According to DFT (PBEsol), Cs2 Ge1 H6 Si1 (Pm) has a static dielectric constant of 7.
At the DFT-LDA level, Al1 Bi2 Ga2 P1 (I-4m2) shows a V/N of 27 Å^3/atom.
According to HSE06 hybrid DFT, Cd2PbHgSTe3 (Pm) (remark: doubtful: the cell and its end members may not have kept one structure) has an excess enthalpy over a mechanical mixture of Pm Cd3HgSTe3 and Pm Pb3HgSTe3 of 15.02 meV atom⁻¹.
At the DFT (PBEsol) level, digallium pentatelluride (I4/m) (uniaxial strain ∥ [001]: -2.4%) (remark: without LO-TO splitting) shows an ω_max(Γ) of 231 cm^-1.
According to DFT (PBEsol), Cs1 K1 Na2 S2 (P4mm) has a harmonic average of the effective mass of holes over crystal directions of 1.292 mₑ, a modulus of rigidity (Hill average) of 10.57 GPa, a Hill-averaged Young's modulus of 27.67 GPa, a c11 of 44.65 GPa and a c12 of 7.96 GPa.
At the optB88-vdW level, AuGeAs2 (C2/m) (-0.75% biaxial strain in the (010) plane) shows a density of states within about 0.2 eV of the Fermi energy of 0.348 states/eV per atom and an average electron speed at the Fermi level of 8.687 10⁵ m/s.
According to r2SCAN meta-GGA, Al3As2Bi (Imm2) (remark: doubtful) has a harmonic average of the effective mass of holes over crystal directions of 0.356 mₑ.
At the TASK level, Cr1 Ge2 (P6_222) shows a harmonic average of the effective mass of holes over crystal directions of 1.337 mₑ.
At the DFT (PBEsol) level, Ge2 Hf1 N8 Si3 (R-3m) (remark: doubtful: two programs disagree under PBEsol) shows a lattice thermal conductivity parallel to c (300 K) of 14.22 W m⁻¹ K⁻¹ and an average lattice thermal conductivity of the isotopically pure crystal at 300 K of 13.06 W m⁻¹ K⁻¹.
At the r2SCAN+D4 level, K5RbAu4BrCl (Imm2) (remark: doubtful) shows an ε_∞ (isotropic average) of 4.689 and a directionally averaged long-wavelength refractive index of 2.166.
According to HSE06 hybrid DFT, Co2 Cu1 Pt1 Ti2 W2 (Fmmm) has a theoretical E_gap of 0.0 eV.
At the AM05 level, Al1 Fe1 Re2 (Pmmm) shows a density of states within about 0.4 eV of the Fermi energy of 0.875 states/eV per atom, a spin polarisation near the Fermi level of 8.37 % and a largest on-site spin moment of 0.941 μ_B.
According to HSE06 hybrid DFT, CsTlCu2Br2Cl2 (C2) (remark: doubtful: it relaxed to a cell whose proportions differ from the given one's by over 8%) has a formation energy per atom of -1.1 eV per atom.
At the r2SCAN meta-GGA level, Mg2 Se3 Sn2 Te1 (Cm) (-2% biaxial strain parallel to (100)) (remark: doubtful) shows a static dielectric constant of 87.
At the r2SCAN meta-GGA level, Bi1 La1 Rb2 S2 Te2 (P2/m) (remark: doubtful: the cell and its end members may not have kept one structure) shows an excess enthalpy over a mechanical mixture of P2/m Rb2LaBiTe4 and P2/m Rb2LaBiS4 of 40.81 meV atom⁻¹.
According to HISS, C1 Nb1 V1 (Cmmm) has a theoretical E_gap of 0.0 eV.
According to DFT (PBEsol), CaZnAl (F-43m) has a bulk modulus of 46 GPa.
At the DFT (PBEsol) level, As1 P1 Sn1 Zn1 (R3m) (remark: doubtful: the gap is so narrow that the bands may be crossed or inverted) shows a theoretical E_gap of 0.0 eV.
At the r2SCAN+D3(BJ) level, HfZrSnS6 (Cm) shows a minimum first-shell distance around Zr of 2.525 Å and a d_max from Zr to its first coordination shell of 2.650 Å.
At the r2SCAN meta-GGA level, C1 K4 N4 Si1 (C2/m) shows an ε_∞ (isotropic average) of 2.871 and a directionally averaged long-wavelength refractive index of 1.694.
According to DFT (PBEsol), C1 Hf3 N3 Ti1 (Pmmm) (remark: without LO-TO splitting) has an ω_max(Γ) of 655 cm^-1.
At the r2SCAN meta-GGA level, vacancy-ordered double perovskite cesium tellurium chloride shows a harmonic average of the effective mass of holes over crystal directions of 2.271 mₑ.
According to HSE06 hybrid DFT, Be2 Mg2 Se3 Te1 (R3m) has a theoretical smallest direct gap of 1.998 eV and a harmonic average of the effective mass of holes over crystal directions of 0.404 mₑ.
According to DFT-LDA, LaZnSi (I41md) has a formation energy per atom of -0.6 eV per atom.
At the DFT (PBEsol) level, Ge3 S2 Se1 (C2/c) (remark: without LO-TO splitting) shows an ω_max(Γ) of 217 cm^-1.
According to DFT (PBEsol), strontium hexafluorosilicate (Fm-3m) has a modulus of rigidity (Hill average) of 22.36 GPa, a Hill-averaged Young's modulus of 59.50 GPa, a c11 of 152.1 GPa, a c12 of 11.81 GPa and a c44 of 7.74 GPa.
At the r2SCAN meta-GGA level, Al1 Ga1 O8 Ta2 (Cm) (remark: doubtful) shows a harmonic average of the effective mass of holes over crystal directions of 2.868 mₑ.
At the MGGAC level, MgHg4STe4 (I-4m2) (at 1.5 GPa) shows a theoretical smallest direct gap of 0.956 eV.
At the PET-OMAD-S (machine-learned potential) level, Al1 Ga2 Ir3 (P4/mmm) shows a formation energy per atom of -0.6 eV per atom.
At the vdW-DF2 level, ZrRhCoAl (F-43m) (remark: not the ground state) shows a V/N of 16 Å^3/atom.
At the OFR2 level, Ta1 Ti5 (P-1) shows a density of states within about 0.2 eV of the Fermi energy of 1.494 states/eV per atom.
According to MACE-MPA-0 (machine-learned potential), La2Zn3InAl4 (Amm2) has a V/N of 21 Å^3/atom.